Simulation summary

compound; space group; system; theory; remark; result
orthorhombic BiCl2CuS; Cmcm, No. 63; under uniaxial strain of -3% in the [010] direction; MACE-MPA-0 (machine-learned potential); -; "strain energy per atom 1.213 meV atom⁻¹; uniaxial stress (tension positive) -0.594 GPa"
tetragonal CaO6PbSrTi; I-4, No. 82; -1.5% (001) biaxial strain; GGA-PBE; doubtful: it includes the strain energy of another functional's geometry; strain energy per atom 13.89 meV atom⁻¹
InGaSeTe; Fmmm; +3.6% uniaxial strain along [100]; SevenNet-0 (machine-learned potential); -; "strain energy per atom 5.537 meV atom⁻¹; uniaxial stress (tension positive) 1.691 GPa"
monoclinic InN5Sc4; C2/m, No. 12; under uniaxial strain of +2% in the [100] direction; GGA-PBE; -; "strain energy per atom 4.989 meV atom⁻¹; uniaxial stress (tension positive) 6.732 GPa"
alpha-Ga2O3; R-3c; +2.4% uniaxial strain along [11-20]; GFN1-xTB (tight binding); -; "strain energy per atom 2.386 meV atom⁻¹; uniaxial stress (tension positive) 3.072 GPa"
SSe3Zr2; -; isolated sheet, both in-plane lattice constants changed by -3%; LDA; -; "strain energy per atom 20.55 meV atom⁻¹; mean normal membrane stress (tension positive) -2.700 N/m"
tetragonal C7GeSi6; I-4m2, No. 119; (100)-plane biaxial strain: -3%, cell clamped out of plane; GGA-PBE; -; "strain energy per atom 35.78 meV atom⁻¹; mean in-plane stress (negative in compression) -18.62 GPa"
m-O2Zr; -; -1.5% (001) biaxial strain; PET-OMAD-S (machine-learned potential); -; "strain energy per atom 6.331 meV atom⁻¹; mean in-plane stress (negative in compression) -5.640 GPa"
YSc6N7; C2/m; +1% biaxial strain in the (010) plane; GGA-PBEsol; -; "strain energy per atom 3.160 meV atom⁻¹; mean in-plane stress (negative in compression) 4.492 GPa"
BaFe2P2O8; P-1; +1.6% uniaxial strain along [010]; SevenNet-l3i5 (machine-learned potential); doubtful; "strain energy per atom 1.010 meV atom⁻¹; uniaxial stress (tension positive) 1.639 GPa"
orthorhombic Al2Ce2GeSi; Imm2, No. 44; under uniaxial strain of -2% in the [001] direction; MACE-MPA-0 (machine-learned potential); -; "strain energy per atom 3.889 meV atom⁻¹; uniaxial stress (tension positive) -2.862 GPa"
Pb2CdSn3Te6; P4/mmm; +1% uniaxial strain along [110]; optB86b-vdW; -; "strain energy per atom 1.090 meV atom⁻¹; uniaxial stress (tension positive) 1.101 GPa"